Computed values

* Cu₂AsO₄ [Pnma, no. 62]: r2SCAN+U (remark: the magnetic order is undecided) lead of parallel spins over the best other order 0.0 meV per magnetic atom
* manganese silicide (Mn₂Si) [P6̄2m, no. 189]: DFT-r2SCAN lead of parallel spins over the best other order 85 meV per magnetic atom
* Cu(BF4)F [P21/c]: r2SCAN+U+rVV10 lead of parallel spins over the best other order -11 meV per magnetic atom
* silver nickel vanadium oxide (AgNiVO₄) [Pnma, no. 62]: r2SCAN+U lead of parallel spins over the best other order -2.6 meV per magnetic atom
* Ta2V4O9 [P-3c1]: r2SCAN+U lead of parallel spins over the best other order -184 meV per magnetic atom
* manganese aluminum silicide (Mn₃Al₂Si₄) [I4/mmm, no. 139]: DFT-r2SCAN (remark: the magnetic order is undecided) lead of parallel spins over the best other order 1 meV per magnetic atom
* cadmium manganese oxide (Cd₃MnO₄) [I4/mmm, no. 139]: r2SCAN+U lead of parallel spins over the best other order -19 meV per magnetic atom
* Fe2O3 [C2/m]: r2SCAN+U lead of parallel spins over the best other order -250 meV per magnetic atom
* potassium iron oxide (K₂FeO₃) [C2/c, no. 15]: r2SCAN+U lead of parallel spins over the best other order -62 meV per magnetic atom
* NaCa₃Gd₄Ti₃Ta₄NbO₂₈ [P2/m, no. 10]: DFT-r2SCAN lead of parallel spins over the best other order -2 meV per magnetic atom
* cerium titanium nitride (CeTiN₂) [Pnma, no. 62]: DFT-r2SCAN (remark: the magnetic order is undecided) lead of parallel spins over the best other order 1 meV per magnetic atom
* TiVSiO6 [P42nm]: r2SCAN+U lead of parallel spins over the best other order -2 meV per magnetic atom